Computed values

Compound; Case; Functional; Remark; Result
decomposition of adsorbed SiH3CH3 to adsorbed CH3 and adsorbed SiH3 on the W(110) surface; -; optB88-vdW//rev-vdW-DF2; "the same calculation in rev-vdW-DF2 missed its lab check; it probably has a faster way to split"; "activation barrier from the adsorbed reactant 1.06 eV; energy of the transition state relative to the gas-phase reactant -1.56 eV"
H2O(a) → OH(a) + H(a) on Ti5Si3(0001)-Si/Ti; -; r2SCAN+rVV10//rev-vdW-DF2; "the same calculation in rev-vdW-DF2 missed its lab check; run without spin, with rev-vdW-DF2's change with spin added; the program warned about an electronic state"; "activation barrier from the adsorbed reactant 0.29 eV; energy of the transition state relative to the gas-phase reactant -0.74 eV"
reaction Al(CH3CH(CH2)CH3)3* → Al(CH3CH(CH2)CH3)2* + CH3CH(CH2)CH3* on Al-terminated RuAl(100) precovered with 6.2 CO per nm²; supercell area of 1.61 nm²; optB88-vdW//rev-vdW-DF2; "the same calculation in rev-vdW-DF2 missed its lab check on clean surfaces' barriers; the layer rearranges into a higher form than its reference, and a lower one may exist; an adsorbed state may be short-lived; the barrier may be far too high, as the path may not begin at the reactant's lowest pose; only an estimate, as no saddle converged"; activation barrier from the adsorbed reactant 1.32 eV
the reaction CH3CH(CH3)OH* → CH3CH(CH3)O* + H* on Ir(111) precovered with 1.9 (EtCp) per nm²; 1.61 nm² cell; RPBE//rev-vdW-DF2; -; activation barrier from the adsorbed reactant 0.88 eV
splitting of surface-bound N2H4 into 2 surface-bound NH2 fragments on the (110) face of molybdenum already carrying 2.9 (CH3)3CN per square nanometer; supercell area of 1.75 nm²; rev-vdW-DF2; this method missed its lab check on clean surfaces' barriers; "activation barrier from the adsorbed reactant 0.33 eV; reverse activation barrier from the separately adsorbed products 3.19 eV"
the reaction NbF5* → NbF4* + F* on Si-terminated NbSi2(10-12) precovered with 6.5 CH3 per nm²; 1.53 nm² cell; optB88-vdW//rev-vdW-DF2; "the same calculation in rev-vdW-DF2 missed its lab check on clean surfaces' barriers; the surface itself rearranges; an adsorbed state may be short-lived; the layer rearranges into a higher form than its reference, and a lower one may exist; may include a further rebuilding of the surface; only an estimate, as no saddle converged"; activation barrier from the adsorbed reactant 0.98 eV
reaction Ni(EtCp)2* → Ni(EtCp)* + (EtCp)* on Ni/Si-terminated NiSi(111) precovered with 2.6 N(CH3)2 per nm²; supercell area of 1.54 nm²; rev-vdW-DF2; "this method missed its lab check on clean surfaces' barriers; a lower path may have been missed; only an estimate, as no saddle converged"; activation barrier from the adsorbed reactant 1.44 eV
dissociation of adsorbed AlH(CH3)2 into adsorbed AlH(CH3) and CH3 on the Al/Co-terminated CoAl(110) surface already bearing 6.6 CH3 per nm²; supercell area of 0.91 nm²; r2SCAN+rVV10//rev-vdW-DF2; "the same calculation in rev-vdW-DF2 missed its lab check on clean surfaces' barriers; the layer rearranges into a higher form than its reference, and a lower one may exist; the saddle has no imaginary mode on a rigid slab; the energy of spin polarization is rev-vdW-DF2's; the slab's lower magnetic state isn't used"; "activation barrier from the adsorbed reactant 1.12 eV; reverse activation barrier from the separately adsorbed products 0.82 eV"
the reaction Ru(Me-amd)2(CO)2* → Ru(Me-amd)(CO)2* + Me-amd* on Ru(0001) precovered with 1.3 Me-amd per nm²; 1.59 nm² cell, Me-amd: N,N'-dimethylacetamidinate; r2SCAN+rVV10//rev-vdW-DF2; "the same calculation in rev-vdW-DF2 missed its lab check on clean surfaces' barriers; the search may have missed a lower arrangement of the layer"; "activation barrier from the adsorbed reactant 0.41 eV; energy of the transition state relative to the gas-phase reactant -4.56 eV"
reaction HiPr-amd* → iPr-amd* + H* on Al/Cu-terminated η2-CuAl(001) (axes b < c < a); HiPr-amd: N,N'-diisopropylacetamidine, iPr-amd: N,N'-diisopropylacetamidinate; optB88-vdW//rev-vdW-DF2; "the same calculation in rev-vdW-DF2 missed its lab check; the barrier may be far too high, as the path may not begin at the reactant's lowest pose"; "activation barrier from the adsorbed reactant 1.08 eV; energy of the transition state relative to the gas-phase reactant -1.12 eV"
CHCN* → CHC* + N* step on the (101) face of Al/Cu-terminated θ-CuAl2; -; RPBE//rev-vdW-DF2; the surface itself rearranges; activation barrier from the adsorbed reactant 1.61 eV
SiClCH3(a) → SiCH3(a) + Cl(a) on CoSi2(110)-Co/Si; -; RPBE//rev-vdW-DF2; -; activation barrier from the adsorbed reactant 0.22 eV
the reaction CHCHCHCHC* → CCHCHCHC* + H* on Pt(111); -; RPBE//rev-vdW-DF2; -; activation barrier from the adsorbed reactant 0.58 eV
the reaction Co(iPr-dad)2* → Co(iPr-dad)* + iPr-dad* on Co/Si-terminated CoSi(100) precovered with 20.5 Co per nm²; 1.56 nm² cell, iPr-dad: 1,4-diisopropyl-1,4-diazabutadiene; optB88-vdW//rev-vdW-DF2; "the same calculation in rev-vdW-DF2 missed its lab check on clean surfaces' barriers; the barrier may be far too high, as the path may not begin at the reactant's lowest pose; the surface itself rearranges; DFT didn't follow the whole path"; "activation barrier from the adsorbed reactant 2.76 eV; energy of the transition state relative to the gas-phase reactant -1.74 eV"
reaction SiH3N(CH3)2* → SiH2N(CH3)2* + H* on Ni-terminated δ-Ni2Si(100) (axes b < a < c) precovered with 2.9 CH2CHCH2 per nm²; supercell area of 1.05 nm²; RPBE//rev-vdW-DF2; "the layer rearranges into a higher form than its reference, and a lower one may exist; it may split as it lands"; activation barrier from the adsorbed reactant 0.10 eV
the reaction SiCl2(CH3)2* → SiCl2CH3* + CH3* on Cu(111); -; rev-vdW-DF2; this method missed its lab check; "activation barrier from the adsorbed reactant 2.52 eV; energy of the transition state relative to the gas-phase reactant 2.10 eV"
formation of Ni(CH2CHCH2)(CH2CHCH)* and H* from Ni(CH2CHCH2)2* on the Al/Ni-terminated NiAl(110) slab with CH2CHCH2 preadsorbed at a surface density of 2.1 nm⁻²; supercell area of 0.94 nm²; r2SCAN+rVV10//rev-vdW-DF2; the same calculation in rev-vdW-DF2 missed its lab check on clean surfaces' barriers; activation barrier from the adsorbed reactant 0.80 eV
surface step Ni(CH2CHCH2)* → Ni* + CH2CHCH2* on the Si-terminated (111) facet of NiSi2 at 7.8 Si/nm² precoverage; supercell area of 1.15 nm²; RPBE//rev-vdW-DF2; "the surface itself rearranges; the saddle has no imaginary mode on a rigid slab; DFT didn't follow the whole path"; "activation barrier from the adsorbed reactant 1.05 eV; reverse activation barrier from the separately adsorbed products 1.37 eV"
elementary step AlCl3* → AlCl2* + Cl* on RhAl(110) (Al/Rh termination) precovered with 5.9 Cl nm⁻²; supercell area of 1.01 nm²; rev-vdW-DF2; "this method missed its lab check on clean surfaces' barriers; an adsorbed state may be short-lived; the saddle has no imaginary mode on a rigid slab; the layer rearranges into a higher form than its reference, and a lower one may exist"; activation barrier from the adsorbed reactant 0.48 eV
reaction Mo(N(CH3)2)4* → Mo(N(CH3)2)3* + N(CH3)2* on Si-terminated tetragonal MoSi2(112) precovered with 4.8 I per nm²; supercell area of 1.65 nm²; r2SCAN+rVV10//rev-vdW-DF2; "the same calculation in rev-vdW-DF2 missed its lab check on clean surfaces' barriers; includes a transfer of charge that depends on the cell, and is probably overstated; the surface itself rearranges; the layer rearranges into a higher form than its reference, and a lower one may exist; only an estimate, as no saddle converged"; activation barrier from the adsorbed reactant 1.40 eV
the reaction Hf(cyclo[CCHCHCHCH])Cp(NH)Cl* → HfCp(NH)Cl* + cyclo[CCHCHCHCH]* on Hf/N-terminated HfN(100); -; rev-vdW-DF2; "this method missed its lab check; DFT didn't follow the whole path"; activation barrier from the adsorbed reactant 0.92 eV
the reaction Al(CH3)2* → Al(CH3)* + CH3* on Al-terminated D023-ZrAl3(110); -; rev-vdW-DF2; this method missed its lab check; activation barrier from the adsorbed reactant 0.01 eV
the reaction H2O2* → 2 OH* on Rh(111) precovered with 1.9 (MeCp) per nm²; 1.57 nm² cell; optB88-vdW//rev-vdW-DF2; the same calculation in rev-vdW-DF2 missed its lab check on clean surfaces' barriers; "activation barrier from the adsorbed reactant 0.02 eV; reverse activation barrier from the separately adsorbed products 2.81 eV"
surface reaction SiH2I2* → SiH2I* + I* on silicon-terminated C54-TiSi2(111) precovered with 5.9 iodine atoms/nm²; supercell area of 1.36 nm²; rev-vdW-DF2; "this method missed its lab check on clean surfaces' barriers; the layer has a lower arrangement that the search missed; the surface itself rearranges"; "activation barrier from the adsorbed reactant 1.29 eV; energy of the transition state relative to the gas-phase reactant 0.78 eV"
the reaction WOCl4* → WOCl3* + Cl* on Si-terminated tetragonal WSi2(112) precovered with 3.2 N(CH3)2 per nm²; 1.24 nm² cell; optB88-vdW//rev-vdW-DF2; "the same calculation in rev-vdW-DF2 missed its lab check on clean surfaces' barriers; the layer rearranges into a higher form than its reference, and a lower one may exist"; activation barrier from the adsorbed reactant 1.02 eV
AlHI2(ads) → AlI2(ads) + H(ads) on Al-terminated Ni2Al3(10-11); -; RPBE//rev-vdW-DF2; -; "activation barrier from the adsorbed reactant 0.37 eV; energy of the transition state relative to the gas-phase reactant -1.50 eV"
SiH3N(CH3)2* → SiH2N(CH3)2* + H* elementary reaction on Si-terminated IrSi ((011) facet, axes b < a < c) with an F precoverage of 5.1 per nm²; supercell area of 1.57 nm²; RPBE//rev-vdW-DF2; "it may split as it lands; only an estimate, as no saddle converged"; activation barrier from the adsorbed reactant 0.30 eV